| formula | system | method | remark | result |
|---|---|---|---|---|
| amorphous SiO$_2$ with 4.1 OH groups/nm² | C atom (in C2H6NSi; bonded to 2 H, N and Si) of the adsorbed product of the step O-SiH(NMe2)2* → O-SiH(NMeCH2)* + HNMe2 (earlier: SiH(NMe2)3 binds at O-H and loses NMe2 as HNMe2), 0.69 nm⁻² coverage | r2SCAN ΔSCF on r2SCAN+rVV10 geometries | its lab check passed, but had no case like this; one small patch, and a learned potential made the glass; the surface is metastable, as it has a lower form; the product may have lower forms | C 1s BE (vs. E$_{vac}$ of the adsorbate-free surface, one-point calibration to experiment) 290.83 eV |
| bare molybdenum(110) | reaction nPrCOOH → C4H7O* + O* + H* (in which further bonds part too; nPrCOOH = butanoic acid), cell footprint 1.12 nm² | optB88-vdW//r2SCAN+rVV10 | r2SCAN+rVV10 missed its lab check on barriers | transition-state energy relative to the adsorbed state 0.52 eV; apparent activation energy relative to the separated reactants -1.32 eV |
| bare TiN(100) | MoCl5 adsorbed on a full inhibitor layer of aniline (bound by aniline → C6H6N* + ½ H2; 4.5 per nm²), 1.78 nm² cell | transition-state theory on optB88-vdW//r2SCAN+rVV10 | not checked against measurements; it binds more strongly between the inhibitors; its electronic state is in doubt; the adsorbed precursor is ionized, so this holds only at about one per cell; with estimated vibrations | k$_B$ T² d ln k$_{des}$/dT for molecular desorption at 400 °C 1.02 eV; log10[k$_{des}$,mol (s⁻¹)] at 250 °C 7.0; log10[k$_{des}$,mol (s⁻¹)] at 400 °C 9.2; log10[k$_{des}$,mol (s⁻¹)] at 550 °C 10.6 |
| Fe_Ti–V_O defect dipole at a (100) 180° ferroelectric domain wall in tetragonal BaTiO$_3$ | a and b fixed to the SrTiO$_3$ lattice, charge state +1, defect pair at (0.5, 0.5, 0.5) and (0.5, 0.5, 0) in the nonpolar parent cell, wall area 65 Å² per pair, wall kept planar during motion | HSE06 on r2SCAN+rVV10 geometries | not checked against measurements; the defect partly reverses its neighbours; uncorrected for its images' field, which can attract the wall; may not be converged with the cell's length | barrier to the wall stepping through the defect in the more favourable direction 0.193 eV; activation energy of the single wall step that crosses the defect, taken in the harder direction 0.194 eV; overall energy barrier for the domain wall to pass the defect, easier direction 0.437 eV; overall DW propagation barrier across the defect site (harder direction) 0.471 eV |
| 8-cation-layer α-Al$_2$O$_3$(11$\bar{2}$0) slab (corundum, R$\bar{3}$c) in vacuum | indices in the a, b, c = 4.8, 4.8, 13.0 Å setting, adsorbate-free | r2SCAN+rVV10 | not checked against measurements; the k-mesh can miss a band edge | ionization energy averaged over both surfaces 7.27 eV; electron affinity averaged over both surfaces 3.22 eV; calculated band gap (counting any surface states) 4.05 eV |
| [CdF(OH)(H$_2$O)$_3$] species in an aqueous medium | trig. bipyramidal, 2S + 1 = 1 | ωB97M-V/SMD//B3LYP-D4 with 12 explicit outer waters | - | total outer-water charge (IAO) -0.03 e |
| gaseous AlCl(NH2)2 | name: diamidochloroaluminium | ωB97X-D3(BJ) | - | ZPVE 1.447 eV; ω$_{min}$ (harmonic) 170 cm⁻¹; harmonic wavenumber of the highest-frequency mode 3710 cm⁻¹ |
| clean surface of amorphous InGaZnO$_4$ following hydrogen adsorption to a coverage of 12.0 atoms/nm² | simulation cell with a 1.16 nm² cross-section parallel to the surface | r2SCAN+rVV10 | a rebuilt layer, which a real surface needn't reach; one patch of a glass that a learned potential made | mean q$_{Bader}$(O) before modification, lifted surface O bonded to 1 added H atoms -1.27 e; mean Bader charge after the modification, lifted surface O bonded to 1 H of the added atoms -1.26 e; mean length of the intact back bonds to Ga, Zn before the modification (lifted surface O bonded to 1 H of the added atoms) 1.860 Å; mean length of the intact back bonds to Ga, Zn after the modification (lifted surface O bonded to 1 H of the added atoms) 1.956 Å |